We ran HSE06 hybrid DFT on WMo3 (P2/m, no. 10) and found that its D(E) averaged from about 0.4 eV below to about 0.4 eV above E_F is 0.444 states/eV per atom.

When neutral Vac_{N} (site 5 of 6) in GaAl5N6 (Amm2, no. 38) (48-atom cell) is calculated with DFT-LDA, the M_tot per cell is 1 μB and the maximum local spin moment is 0.310 μB.

We ran DFT (PBEsol) on RhNiZn2 (Fm-3m, no. 225) and found that its heat of formation is -0.34 eV per atom.

We ran DFT-LDA on Fe_{Pt} in sudovikovite (PtSe2) (1 in 9) and found that its D(E) averaged from about 0.4 eV below to about 0.4 eV above E_F is 0.338 states/eV per atom, its electron spin polarization in an energy window around E_F is -27.40 %, its M_tot per cell is 0.920 μB and its maximum local spin moment is 0.942 μB.

We ran HSE12s on a 2D slab of ScInSnF6 (P3, no. 143) (2 layers) and found that its calculated direct gap E_g,dir is 3.146 eV.

We ran r2SCAN meta-GGA on Eu_{La} in orthorhombic perovskite LaGaO3 (1 in 8) (remark: doubtful: it includes the strain energy of another functional's geometry) and found that its energy of substitution is 1.76 eV.

When neutral Vac_{Zr} (8-fold site) in ScZr3Sn2 (P-4m2, no. 115) (24-atom cell) is calculated with r2SCAN meta-GGA, the average nearest-neighbor outward relaxation at the defect site is -0.135 Å and the maximum host-atom displacement is 0.333 Å.

We ran HSE06 hybrid DFT on the (100) surface of Lu2Au2In (P4/mbm) (11.6 Å film) and found that its D(E) averaged from about 0.2 eV below to about 0.2 eV above E_F is 0.616 states/eV per atom.